| compound | symmetry | case | method | result |
|---|---|---|---|---|
| ScInOSe2 | P4/nmm | - | hybrid DFT (HSE06) | E_form -1.77 eV/atom |
| NbTaHfC3 | P4mm | - | DFT (r2SCAN) | computed band gap 0.00 eV |
| VNi2AgS4 | P-42m | - | hybrid DFT (HSE06) | lowest zone-center optical phonon frequency (negative if imaginary) -163.5 cm⁻¹ |
| TiZnO3 | Cmc21 | -1.5% [010] uniaxial strain | DFT (r2SCAN) | lowest zone-center optical phonon frequency (negative if imaginary) 58.66 cm⁻¹; average electronic part of the relative permittivity 5.491; n_avg (long-wavelength limit, mean over directions) 2.343 |